Computed values

TiPdIn (space group Cmcm, orthorhombic); GGA-PBEsol (remark: doubtful: two programs disagree under PBEsol); electronic density of states near the Fermi level (within about 0.2 eV) 0.804 states/eV per atom; maximum local spin moment 0.358 μ_B
GeSi2 (space group P3m1, trigonal), [0001] axis strained uniaxially by -2.4%; HSEsol; calculated E_gap 0.80 eV